Simulation summary

1. Ca$_{7}$Mg$_{2}$SN$_{5}$ (space group P1), two solute atoms far from each other: HSE06 shortest S···S pair distance d$_{min}$ 4.353 Å
2. Na$_{2}$ZrGe$_{2}$SO$_{6}$ (space group P$\bar{1}$), dopant pair: middle: HSE06 shortest S···S pair distance d$_{min}$ 3.445 Å
3. Na$_{3}$Ag$_{3}$Mn$_{3}$Te$_{5}$S (space group Cm), dopants on nearby sites: HSE06 (remark: not the ground state) shortest S···S pair distance d$_{min}$ 4.178 Å
4. BaRh$_{4}$SO$_{7}$ (space group Cm), dopants on nearby sites: r2SCAN (remark: doubtful: the cells may differ in a second way, such as a distortion that only some of them made, so their differences needn't come from the stated change) shortest S···S pair distance d$_{min}$ 3.495 Å